Mn2IrNi3Ga2 [P-4m2] was studied in mBEEF (remark: doubtful: it includes the strain energy of another functional's geometry), where its formation energy from the elements equals -0.45 eV/atom.
Within DFT (r2SCAN), Pd7AuIn4 [P-6m2] is found to have a formation energy from the elements of -0.49 eV/atom.
NiO4Rb4 [C2/m] was studied in DFT (PBEsol), where its formation energy from the elements equals -1.10 eV/atom.
Within AM05, Zr2MnPt9 [P4/mmm] (remark: doubtful: it includes the strain energy of another functional's geometry) is found to have a formation energy from the elements of -0.80 eV/atom.
AuCu2In8Ni [I4/mmm] was studied in hybrid DFT (HSE06), where its formation energy from the elements equals -0.14 eV/atom.
Cd3STe3Zn [P3m1] was studied in hybrid DFT (HSE06), where its formation energy from the elements equals -0.55 eV/atom.
C2SeSnZr4 [P-6m2] was studied in DFT (LDA) (remark: doubtful: it includes the strain energy of another functional's geometry), where its formation energy from the elements equals -1.11 eV/atom.
CrIrMnNi [Pmmm] was studied in hybrid DFT (HSE06) (remark: not the ground state; doubtful: it includes the strain energy of another functional's geometry), where its formation energy from the elements equals 0.77 eV/atom.
Within DFT (PBEsol), CdGeP2 (cadmium germanium phosphide) [Cm] is found to have a formation energy from the elements of 0.05 eV/atom. As measured, CdGeP2 (I-42d) has a formation enthalpy of -97.2 kJ/mol, or -0.252 eV/atom.
AlCW2 [P63/mmc] was studied in SevenNet-0 (machine-learned potential), where its formation energy from the elements equals -0.12 eV/atom.
Within MACE-MPA-0 (machine-learned potential), Ba4O3 [R-3m] is found to have a formation energy from the elements of -2.21 eV/atom.
PbSi4C5 [Cm] was studied in DFT (PBEsol), where its formation energy from the elements equals 0.15 eV/atom.
Within rVV10, BrF3Ta [C2/m] is found to have a formation energy from the elements of -2.65 eV/atom.
AgScSe2 [C2/m] was studied in hybrid DFT (HSE06), where its formation energy from the elements equals -1.29 eV/atom.
Within hybrid DFT (HSE06), PbTe2Zn [P4/mmm] (remark: doubtful: it includes the strain energy of another functional's geometry) is found to have a formation energy from the elements of 0.00 eV/atom.
Within r2SCAN+D3(BJ), NbW2MoS8 [Pmm2] is found to have a formation energy from the elements of -1.06 eV/atom.
LiLuNiPb [F-43m] was studied in DFT (PBEsol), where its formation energy from the elements equals -0.41 eV/atom.
Ba3CaO9Pb2 [P-3m1] was studied in MACE-MPA-0 (machine-learned potential), where its formation energy from the elements equals -1.93 eV/atom.
Within DFT (PBEsol), Sr2YRuO6 [P4/mmm] is found to have a formation energy from the elements of -2.33 eV/atom.
B4CrMgMn2 [Pmmm] was studied in DFT (r2SCAN), where its formation energy from the elements equals -0.24 eV/atom.
Sr3MnN3 [P63/m] (spins ferromagnetic) was studied in mBEEF (remark: doubtful: it includes the strain energy of another functional's geometry), where its formation energy from the elements equals -0.80 eV/atom.
SbSeBr [P3m1] (P3m1 order with 25% unlike pairs) was studied in rSCAN (remark: doubtful: it includes the strain energy of another functional's geometry), where its formation energy from the elements equals -0.34 eV/atom.
Within DFT (PBEsol), AgAu2Bi2In [P-4m2] is found to have a formation energy from the elements of -0.02 eV/atom.
Sr4IrAg3 [R-3m] was studied in r2SCAN-L, where its formation energy from the elements equals -0.22 eV/atom.
A15 Cr3Ru [Pm-3n] was studied in PET-OMat-S (machine-learned potential), where its formation energy from the elements equals 0.08 eV/atom.
In2SSe2 [Cc] was studied in optB88-vdW, where its formation energy from the elements equals -0.60 eV/atom.
Within DFT (r2SCAN), In3Ti2 [Fdd2] is found to have a formation energy from the elements of -0.14 eV/atom.
Within rVV10, TiRe3S4Se4 [P3m1] is found to have a formation energy from the elements of -0.43 eV/atom.
Ac2BiCs2Li4Sb3 [Cm] was studied in DFT (r2SCAN), where its formation energy from the elements equals -0.95 eV/atom.
AuCoMg4Rh2 [R-3m] was studied in mBEEF (remark: doubtful: it includes the strain energy of another functional's geometry), where its formation energy from the elements equals -0.50 eV/atom.
Within rev-vdW-DF2, HfO4Pt [Cmmm] (started as Cmmm) is found to have a formation energy from the elements of -2.17 eV/atom.
S6SnTiZr [R-3] (R-3 order with 100% unlike pairs) was studied in DFT (LDA) (remark: doubtful: it includes the strain energy of another functional's geometry), where its formation energy from the elements equals -1.30 eV/atom.